A (10-10) slab of Hf-Cr compound HfCr2 [P63/mmc] (8.6 Å film) was studied in r2SCAN+rVV10, where its work function equals 3.75 eV.
Within DFT-PBE, a (010) slab of Ti-Ir-Co-Al compound Ti2IrCo2Al [Amm2] (5.6 Å film) is found to have a work function of 4.01 eV.
Within DFT (r2SCAN), a (11-20) slab of Ag-In compound AgIn [P-6m2] (9.7 Å film) is found to have a work function of 4.00 eV.
Within DFT (r2SCAN), a thin (101)-oriented layer of titanium hydride (about 8 Å thick, with Cl for the outermost H) is found to have a work function of 3.90 eV.
The (010) surface of ZrTiC2 [Pmmn] (9.6 Å film) was studied in DFT-PBEsol, where its work function equals 3.85 eV.
Within DFT (r2SCAN), a (100) slab of Ag-Ni-In compound AgNiIn [I4mm] (6.3 Å film) is found to have a work function of 4.24 eV.
A thin (100)-oriented layer of La-Ga-Al compound LaGaAl (about 13 Å thick (on the ordered crystal's own axes), with In for the outermost Al) was studied in vdW-DF-C09, where its work function equals 3.15 eV.
Within DFT-PBE, an isolated sheet of ReSTe [P63mc] (4 layers) (remark: doubtful) is found to have a work function of 2.90 eV.
Within DFT-PBEsol, a (010) slab of Ti9Se2 (titanium selenide) [Pbam] (23.0 Å film) is found to have a work function of 3.92 eV.
Within DFT-PBEsol, the (11-20) surface of TaInSe2 [P-6m2] (10.2 Å film) is found to have a work function of 4.24 eV.
A (001) slab of LiCoAs (lithium cobalt arsenide) [P4/nmm] (6.1 Å film) was studied in DFT-PBEsol, where its work function equals 3.05 eV.
Within rSCAN, a (001)-oriented B20 RuGe surface [P213] (7.3 Å film) is found to have a work function of 4.73 eV.
a (001)-oriented titanium nitride surface (6.3 Å film) was studied in DFT-PBEsol, where its work function equals 2.95 eV. As measured, TiN (Fm-3m) has a work function of 3.74 eV.
Within DFT-PBEsol, a (110) slab of Mo-Cr-Al compound MoCrAl [I4mm] (10.8 Å film) (remark: doubtful) is found to have a work function of 4.90 eV.
Within vdW-DF-cx, a (001)-oriented rutile vanadium dioxide surface (5.6 Å film) is found to have a work function of 4.71 eV. Experiment gives VO2 (P21/c) a work function of 4.81 eV.
A thin (010)-oriented layer of Ti-Mo compound TiMo (about 12 Å thick ({110} on the underlying cubic axes), with Ta for the outermost Ti) was studied in optB88-vdW, where its work function equals 4.49 eV.
Within DFT-PBEsol, a (001)-oriented CoNiGeSi surface [P21/m] (11.7 Å film) is found to have a work function of 4.55 eV.
Within DFT (LDA), a (11-20)-oriented WC-type molybdenum mononitride surface [P-6m2] (7.1 Å film) is found to have a work function of 4.47 eV. Experimentally, MoN (phase not stated) has a work function of 5.33 eV (capacitor top electrode material).
Within DFT-PBEsol, a thin (110)-oriented layer of Sc-Ag compound ScAg (about 10 Å thick) is found to have a work function of 3.66 eV.
Within DFT-PBEsol, a (110) slab of W-Mo compound WMo2 [I4/mmm] (6.6 Å film) is found to have a work function of 4.80 eV.
Within DFT-PBEsol, the (0001) surface of Nb2Mn [P-3m1] (11.4 Å film) (remark: doubtful) is found to have a work function of 3.03 eV.
A (010) slab of Hf-Nb compound Hf2Nb3 [Fmmm] (9.8 Å film) was studied in DFT-PBEsol, where its work function equals 3.86 eV.
The (10-10) surface of ZrNiAl [P-62m] (11.8 Å film) was studied in DFT-PBEsol, where its work function equals 3.75 eV.
The (110) surface of NiAl4 [I4/m] (13.0 Å film) was studied in DFT-PBE, where its work function equals 4.36 eV.